*SiH₄ + *Cl → *SiH₃ + *HCl on the mixed Co/Si-terminated CoSi(100) surface; harmonic transition-state theory on r2SCAN+rVV10//rev-vdW-DF2 (remark: the same calculation in rev-vdW-DF2 missed its lab check on barriers; the slab's lower magnetic state isn't used); log10 of the forward rate constant in s⁻¹ (200 °C, per site at unit coverages) 5.5; log10 of the forward rate constant in s⁻¹ (300 °C, per site at unit coverages) 6.8; log10 of the forward rate constant in s⁻¹ (400 °C, per site at unit coverages) 7.7; log10 of the backward rate constant in s⁻¹ (300 °C, per site at unit coverages) 11.1
CHCHCO* → CCHCO* + H* on Ru(0001); harmonic transition-state theory on optB88-vdW//rev-vdW-DF2 (remark: the same calculation in rev-vdW-DF2 missed its lab check on barriers); log10 of the forward rate constant in s⁻¹ (200 °C) 9.7; log10 of the forward rate constant in s⁻¹ (300 °C) 10.3; log10 of the forward rate constant in s⁻¹ (400 °C) 10.8; log10 of the backward rate constant in s⁻¹ (300 °C, per site at unit coverages) 8.3
Ta(CH₃O)₅* → Ta(CH₃O)₄* + CH₃O* on Al/Al₃Ta(110) (Al-terminated substrate, 17.2 added Al/nm²), periodic surface cell of 1.86 square nanometres; harmonic transition-state theory on RPBE//rev-vdW-DF2 (remark: the barrier may be too high, as the path starts above the reactants' lowest state; may be too fast, as any rise to the separated fragments isn't counted); log10 of the forward rate constant in s⁻¹ (200 °C) -1.2; log10 of the forward rate constant in s⁻¹ (300 °C) 0.9; log10 of the forward rate constant in s⁻¹ (400 °C) 2.4; log10 of the reaction probability per collision from the gas (300 °C) -19.5
reaction Rh(acac)(CO)2* → Rh(CO)2* + acac* on Rh(111) precovered with 3.8 NH per nm², 1.57 nm² cell, acac: acetylacetonate; harmonic transition-state theory on optB88-vdW//rev-vdW-DF2 (remark: the same calculation in rev-vdW-DF2 missed its lab check on clean surfaces' barriers; may be too fast, as any rise to the separated fragments isn't counted); log10 of the forward rate constant in s⁻¹ (200 °C) 3.9; log10 of the forward rate constant in s⁻¹ (300 °C) 5.7; log10 of the forward rate constant in s⁻¹ (400 °C) 7.0; log10 of the reaction probability per collision from the gas (300 °C, if the layer doesn't block it) 0.0